Computed values

Q: What does PBE+D3(BJ) give for a two-dimensional crystal of ordered InSe$_{0.75}$S$_{0.25}$ in Pmn2$_1$ (1 layer)?
A: The calculated band gap is 1.67 eV.

Task: estimate the r2SCAN+D3(BJ) result for a two-dimensional crystal of β-GaS (4 layers).
Answer: electron affinity 3.83 eV

Q: What does DFT-LDA give for H$_4$MnO$_2$BrCl in Cm (remark: not the ground state; doubtful: it includes the strain energy of another functional's geometry)?
A: The formation energy is -1.26 eV/atom.

Task: estimate the DFT (r2SCAN) result for the (110) face of PaSO in F-43m (4.2 Å film).
Answer: density of states within about 0.2 eV of the Fermi level 1.704 states/eV per atom

Q: What does PW91 give for the (11-20) surface of K4ZnP2 in R-3m (14.2 Å film)?
A: The ionization potential is 2.79 eV.

Task: estimate the HSE03 result for the (11-20) face of GeSi$_2$ in P3m1 (5.9 Å film, hydrogen-capped).
Answer: calculated smallest direct gap 1.996 eV

Q: What does DFT-LDA give for a neutral Y interstitial in rock-salt YAs in Fm-3m (32-atom cell, Y-rich) (remark: doubtful: it includes the strain energy of another functional's geometry)?
A: The formation energy is 3.51 eV.

Task: estimate the DFT (PBE) result for the (11-20) face of NaCrSe$_2$ in R-3m (3.8 Å film).
Answer: work function 4.08 eV

Task: estimate the DFT (PBE) result for the (110) face of L10 NiMn in P4/mmm (6.1 Å film).
Answer: surface energy 1.76 J/m2

Task: estimate the optB88-vdW result for TaSnS4 in P2/m.
Answer: bulk modulus 38 GPa

Q: What does DFT (r2SCAN) give for the (010) face of WSiGe in Pmmn (12.1 Å film)?
A: The density of states within about 0.2 eV of the Fermi level is 0.541 states/eV per atom.

Q: What does hybrid DFT (HSE06) give for CdHfO3 in R32?
A: The calculated band gap is 3.81 eV.